Simulation summary

Formula & System & Theory & Remark & Result \\
\hline
CH$_{2}$ + F⁻ channel of DEA to gaseous CH$_{2}$F & - & B2GP-PLYP-D3(BJ)//ωB97X-D3(BJ) & not checked against measurements & thermodynamic energy threshold E$_{thr}$ at 0 K 1.73 eV \\
shandite Pb$_{2}$Ni$_{3}$S$_{2}$ & r²SCAN geometry & r²SCAN & - & ρ₀λ product along a (constant mean free path approximation) 31.4 ×10⁻¹⁶ Ω m²; ρλ along the c axis at constant λ 41.9 ×10⁻¹⁶ Ω m²; resistivity times electron mean free path (same λ for all states, from the directional mean of the conductivity) 34.2 ×10⁻¹⁶ Ω m² \\
second intermediate in the aqueous cleavage of the Si-H bond of Si(AsH2)(SiH3)(OH)-H (a cluster model of silicon with arsenic) by OH⁻ & 3 further explicit waters, etchant at 1 mol/L, associative path; at this point: with the bond broken and a new group on the center & ωB97M-V/SMD//B3LYP-D4 & - & IAO charge on the central Si atom 1.16 e; leaving H atom charge (IAO) -0.52 e \\
[Hf(H$_{3}$SiO$_{4}$)(OH)$_{4}$(H$_{2}$O)]⁻ anion in water & octahedral, singlet, ligand bound by 1 O, protonated at O ×3; ligand, in any protonation state: silicate & ωB97M-V/SMD//B3LYP-D4 with no outer waters & - & energy of the highest occupied molecular orbital -10.316 eV; E$_{LUMO}$ (possibly a diffuse state) 0.633 eV; ΔE$_{solv}$ (continuum model) -336.3 kJ/mol; dipole moment μ about the centre of mass 9.80 D \\
isolated system of one neutral potassium atom and one neutral manganese atom & lowest-energy state found, with respect to the isolated atoms & scalar-relativistic MP2 & not checked against measurements & pair potential V(r) at r = 0.5 Å 927.8 eV; pair potential V(r) at r = 0.6 Å 532.0 eV; pair potential V(r) at r = 0.7 Å 293.4 eV; pair potential V(r) at r = 0.8 Å 169.5 eV; pair potential V(r) at r = 0.9 Å 106.6 eV; pair potential V(r) at r = 1 Å 70.76 eV \\
Mo$_{6}$InS$_{8}$ Chevrel phase & r²SCAN geometry & r2SCAN + Boltzmann transport with a constant mean free path & not checked against measurements & orbital contribution to the transverse MR ratio (3-axis avg., B·λ = 100 T·nm) 1.3 %; orbital contribution to the transverse MR ratio (3-axis avg., B·λ = 1000 T·nm) 44 %; ordinary (orbital) longitudinal magnetoresistance averaged over three axes at a field–mean-free-path product of 100 T nm 0.79 %; ordinary (orbital) longitudinal magnetoresistance averaged over three axes at a field–mean-free-path product of 1000 T nm 17 % \\
dissociation of adsorbed WO$_{2}$F$_{2}$ into adsorbed WO$_{2}$F and F on W(110) & - & RPBE//rev-vdW-DF2 & - & activation energy (E$_{a}$) relative to the adsorbed reactant state 0.73 eV; E$_{a}$,app (from the gas-phase reactant) -1.51 eV \\
RP Sr$_{2}$TiO$_{4}$ & (001) film at +3% biaxial strain, space group Fmm2, the ideal Ruddlesden-Popper cell's axes a ≤ b & PBEsol on r2SCAN+rVV10 geometries & not checked against measurements; functionals give different space groups & average Born effective charge of O along the a axis -2.76 e; bb component of the Born effective charge tensor averaged over O sites -2.76 e; ⟨Z*$_{cc}$⟩ of O -2.69 e \\
the reaction SiH3N(CH3)2* → N(CH3)2* + SiH3* on Si-terminated hexagonal MoSi2(10-11) & - & RPBE//rev-vdW-DF2 & the reactant is unbound in this method, so this means little & activation energy (E$_{a}$) relative to the adsorbed reactant state 0.54 eV \\
gas-phase dissociative ionization e⁻ + Zn(dmae) → Zn⁺ + dmae + 2 e⁻ & dmae: 2-dimethylaminoethoxo & ωB97M-V//ωB97X-D3(BJ) & not checked against measurements & thermodynamic energy threshold E$_{thr}$ at 0 K 11.04 eV \\
isolated system of one neutral oxygen atom and one neutral fluorine atom & unrestricted formalism, lowest electronic state obtained & scalar-relativistic r2SCAN & - & number of spin-up minus spin-down electrons with the atoms 0.8 Å apart 1; number of spin-up minus spin-down electrons with the atoms 0.9 Å apart 1; number of spin-up minus spin-down electrons with the atoms 1 Å apart 1; number of spin-up minus spin-down electrons with the atoms 1.1 Å apart 1; number of spin-up minus spin-down electrons with the atoms 1.2 Å apart 1 \\
clean TiN(100) & reaction [C5H7O2]* + Mo(C6H6)2 → [C5H7O2]Mo(C6H6)* + C6H6 at a full inhibitor layer of acetylacetone (enol) (bound by Hacac → C5H7O2* + ½ H2; 3.4 per nm²), less one molecule per cell,, 1.78 nm² surface unit cell, gas-phase pressure of 10 Pa & transition-state theory on r2SCAN+rVV10 & not checked against measurements; from a constrained structure, not a true saddle; the top may be a constrained point on the way into the layer; with estimated vibrations & log k$_{b}$ (base 10, backward reaction, s⁻¹) at 250 °C 3.9 \\